First-principles data

When Fe3Pt4Ni [I4/mmm] is calculated with HSE12 (remark: doubtful: the cells may be in different spin or electronic states, so their differences needn't come from the stated change), the net spin moment is 1.61 μ_B/atom.
When GdInO3 (gadolinium indate) [P3m1] (1/1 SL) is calculated with DFT (r2SCAN), the net spin moment is 1.40 μ_B/atom.
When CrCo2In [Fm-3m] is calculated with DFT (r2SCAN), the net spin moment is 0.93 μ_B/atom. As measured, CrCo2In (Fm-3m) has a saturation moment per atom of 0.275 μB (Heusler).
We ran optPBE-vdW on DyCuOSe [P4/nmm] and found that its net spin moment is 1.24 μ_B/atom.
We ran DFT (PBEsol) on V2FeRu [P4/mmm] (1 + 1 superlattice) and found that its net spin moment is 0.35 μ_B/atom.
We ran DFT (PBEsol) on NbMoIr2Co4 [C2] (2/2 SL) and found that its net spin moment is 0.09 μ_B/atom.
We ran OFR2 on Ni4CuAu [P-3m1] (1/1 SL) and found that its net spin moment is 0.38 μ_B/atom.
When GdYAl4 [F-43m] (1 + 1 superlattice) is calculated with PBEsol+SOC, the net spin moment is 1.26 μ_B/atom.
When VSeS [P-3m1] (4/4 SL) is calculated with vdW-DF-cx, the net spin moment is 0.20 μ_B/atom.
We ran PBEsol+SOC on UNiP2 [P4/nmm] (remark: doubtful) and found that its net spin moment is 0.19 μ_B/atom.
When DyCo2BC [I4mm] is calculated with DFT (r2SCAN), the net spin moment is 0.97 μ_B/atom.
When Dy2VAsO8 [I-4m2] (1/1 SL) is calculated with hybrid DFT (HSE06), the net spin moment is 0.83 μ_B/atom.
We ran optB88-vdW on MoWPt4Co2 [Amm2] (1 + 1 superlattice) and found that its net spin moment is 0.10 μ_B/atom.
We ran hybrid DFT (HSE06) on MnCrB4 [P6/mmm] (2/2 SL) and found that its net spin moment is 0.82 μ_B/atom.
We ran MS0 on CrFeNi8 [P4/m] (1/1 SL) and found that its net spin moment is 1.06 μ_B/atom.
When CoPtNi [P-6m2] is calculated with WC, the net spin moment is 0.99 μ_B/atom.